Calculated properties

chlorine interstitial (Cl_i) in low-density amorphous InGaZnO4, density 5.53 g/cc, charge -1, as a chloride ion, with Cl bonded to Zn at 2.24 Å, Zn at 2.36 Å
functional: DFT (r2SCAN)
remark: a learned potential made the glass
highest local vibrational mode frequency of the defect (harmonic, frozen host): 266 cm-1
Bader charge on that Cl atom: -0.63 e

the gas-phase reaction Al(CH2CHCH2)(CH3)2 → Al(CH3) + CH3CH2CHCH2
functional: transition-state theory on r2SCAN-D4//PBE0-D3(BJ) with Lindemann falloff
remark: the same calculation in ωB97M-V missed its lab check on main-group rates
base-10 logarithm of the reaction rate constant in s⁻¹ at 300 °C in N2 at 100 Pa: -9.9

gas-phase reaction MoCl5 + HF → MoFCl4 + HCl
functional: transition-state theory on ωB97M(2)//PBE0-D3(BJ)
remark: not checked against measurements; the barrier from the reactants' complex may be much higher
log10 of the pseudo-first-order rate constant in s⁻¹ at 100 Pa of co-reactant and 200 °C: 0.4
log10 of the pseudo-first-order rate constant in s⁻¹ at 100 Pa of co-reactant and 300 °C: 0.9
log10 of the pseudo-first-order rate constant in s⁻¹ at 100 Pa of co-reactant and 400 °C: 1.2

Si at the Cu(111)/β-Si3N4(0001) coincidence interface, one solute per 0.50 nm² of interface, lattice-matched at 9:1 surface cells with a 0° twist, mismatch strain of -0.3% and -0.3% taken up by Si3N4
functional: DFT (r2SCAN)
remark: not checked against measurements; an idealized interface, with no sites tried inside the Si3N4; the conductor would break within itself first; the fracture surfaces are metastable
solute free-surface segregation energy, Cu fracture surface vs bulk Cu substitutional site (negative if favourable): -0.44 eV

reaction Ta(NH2)5(g) + e⁻ → Ta(NH2)4(g) + NH2⁻(g)
functional: r2SCAN-D4//ωB97X-D3(BJ)
remark: not checked against measurements
thermochemical threshold at 0 K: 3.02 eV

CHCNC(ads) → CHC(ads) + CN(ads) on mixed-terminated (Al/Ir) IrAl(110)
functional: RPBE//rev-vdW-DF2
E_a from the adsorbed reactant: 0.26 eV

Ge(100)-(2×1), with one H on each dimer atom, band of the Ge-N stretch of N bonded to two C and Ge (mixed with the skeletal bend at N bonded to two C and Ge; one mode per cell) at the reacting site after the step Ge-H* + SiMe3(NMe2) → Ge-NMe2* + SiHMe3, 1.3 nm² cell
functional: rev-vdW-DF2
remark: the product may have lower forms
mean bond distance of the stretching bonds: 1.873 Å

MnP-type RhSb, relaxed using the r2SCAN functional, b the shortest axis and c the longest
functional: LAK + Boltzmann transport with a constant mean free path
remark: the same calculation in r2SCAN missed its lab check; the mean Hall coefficient's sign depends on the scattering that is assumed
weak-field ordinary Hall coefficient at 295 K with the magnetic field along the a axis: 1.20 ×10⁻¹⁰ m³/C
ordinary low-field Hall coefficient R_H for B ∥ b at 295 K (negative for electrons): -4.61 ×10⁻¹⁰ m³/C
R_H (ordinary, B → 0, B ∥ c, T = 295 K, negative if electron-like): 0.339 ×10⁻¹⁰ m³/C
directionally averaged low-field Hall coefficient R_0 at T = 295 K: -1.02 ×10⁻¹⁰ m³/C

a-Ta2O5 surface, OH coverage 4.7 nm⁻², reaction O-HfCl3* + H2O → O-HfCl2(OH)* + HCl (co-reactant's ligand exchange; following O-H* + HfCl4 → O-HfCl3* + HCl; the grafted Hf is bonded to two O and one OH of the surface), lateral cell area of 1.27 nm²
functional: ωB97M-V//r2SCAN+rVV10
remark: not checked against measurements; one patch of a glass that a learned potential made; other bonds change too
reaction energy from separated reactants to separated products: 0.35 eV
reaction energy from separated reactants to adsorbed products, before desorption: 0.08 eV
desorption energy of the gaseous product: 0.27 eV

gaseous CrI, name: chromium monoiodide
functional: ωB97M-V//ωB97X-D3(BJ)
remark: not checked against measurements; a ground state's spin is unsure
electron affinity E(optimized neutral) − E(optimized anion): 1.28 eV

diamond cubic Si, tungsten substitutional (W_Si), spin-polarized, total moment 2 μB at charge state 0 and 1 μB at charge state -1
functional: hybrid DFT (HSE06)
remark: such values missed their lab check
Franck–Condon relaxation energy in charge state 0 after a vertical transition from charge state -1: 0.05 eV
Huang–Rhys factor in charge state 0, starting from the geometry of charge state -1: 1.5
1D effective phonon energy ħΩ, charge 0, 0/-1 CCD: 35 meV
Franck–Condon relaxation energy in charge state -1 after a vertical transition from charge state 0: 0.05 eV
Huang–Rhys factor in charge state -1, starting from the geometry of charge state 0: 1.5
1D effective phonon energy ħΩ, charge -1, 0/-1 CCD: 35 meV

zinc-blende ZnSe (space group F-43m, No. 216), phosphorus atom occupying a selenium lattice site (P_Se)
functional: DD-RSH-CAM
remark: a lower state may be missing; a further charge may be stable; this method missed its lab check
lowest stable defect charge state: -1 e

a 6-atom Zn cluster on bare AlN(10-10), unreacted with the surface
functional: HSE06+D3(BJ)//r2SCAN+rVV10
remark: the same calculation in r2SCAN+rVV10 missed its lab check; a larger cell may hold a lower, longer shape
energy of the heaped or upright form less the flat-lying form: 0.08 eV

organosilicate glass (SiCOH) with one methyl group to three Si (modelled as Si30C10O55H30), reaction Si-O + HCl → Si-Cl + H-O of one molecule with one Si-O bond, at one 1.63 Å bond picked as typical, with the attacked Si bonded to 3 O and 1 C, and the leaving O to 2 Si at an angle of 144° to the bond
functional: PBE0-D3(BJ) on r2SCAN+rVV10 geometries
remark: the glass is a bond-switching model
calculated Γ-point band gap of the cell before the molecule is introduced: 8.08 eV
calculated E_g(Γ) of the cell in the reactant complex: 7.96 eV
calculated Γ–Γ gap of the periodic cell in the product configuration: 8.01 eV

bare wurtzite ZnO(10-10), etch step CH3Cl(g) → CH3 (on 1 O) + Cl (on 2 Zn) (CH3Cl breaking its C-Cl bond), 1.34 nm² cell
functional: r2SCAN+rVV10
remark: charges from the smooth valence density
total Bader charge of the gas-derived atoms at the transition state: -0.07 e
total Bader charge of the gas-derived atoms in the adsorbed product state: -0.08 e

Al–ligand bond scission on Al-terminated Al3Ta(110) (Al(CH3CH(CH2)CH3)Br2* → AlBr2* + CH3CH(CH2)CH3*)
functional: optB88-vdW//rev-vdW-DF2
remark: the same calculation in rev-vdW-DF2 missed its lab check
E_a from the adsorbed reactant: 0.56 eV
transition-state energy relative to the gas-phase reactant: -1.70 eV